Calculated properties

Crystal; Symmetry; Case; Functional; Remark; Formation energy from the elements [eV per atom]; measured
LuSc2TaO7; C2221; -; r²SCAN; doubtful: it includes the strain energy of another functional's geometry; -3.66; -
MoSeTe; #11; -; DFT-LDA; doubtful: it includes the strain energy of another functional's geometry; -0.48; -
Hg4Se3S; #215; -; PET-MAD-S 1.6 (machine-learned potential); -; -0.25; -
Pb2STe; R-3m; -; LAK; doubtful: it includes the strain energy of another functional's geometry; -0.60; -
Al2B2N3P; Cm; -; PBE+D3; doubtful: it includes the strain energy of another functional's geometry; -0.67; -
MgZnO2; Pmn21; -; GGA-PBE; doubtful: it includes the strain energy of another functional's geometry; -2.02; -
monoclinic InGaO3; -; -; SevenNet-l3i5 (machine-learned potential); -; -1.72; -
MgPbO2; #99; ultrathin sheet, 1-layer-thick film; rev-vdW-DF2; -; -1.83; -
NbSnS2Se2; #10; ultrathin sheet, 1-layer-thick film; PBE+D3(BJ); -; -0.53; -
ZrTiVN3; #156; -; GGA-PBE; doubtful: it includes the strain energy of another functional's geometry; -1.40; -
wurtzite aluminum phosphide; -; -; AM05; doubtful: it includes the strain energy of another functional's geometry; -0.53; AlP (F-43m): formation enthalpy -39.3 kcal/mol (298 K)
KAlTe2; #140; -; r²SCAN; doubtful: it includes the strain energy of another functional's geometry; -0.95; -
chalcopyrite LiInSe2; I-42d; -; GGA-PBE; -; -0.89; -
Fe3CoPdNi; Cm; -; SevenNet-l3i5 (machine-learned potential); -; -0.07; -
Ba2TiSnO6; #99; -; GGA-PBE; doubtful: it includes the strain energy of another functional's geometry; -2.53; -
CsRbO2; #44; -; PBE+D4; doubtful: it includes the strain energy of another functional's geometry; -1.07; -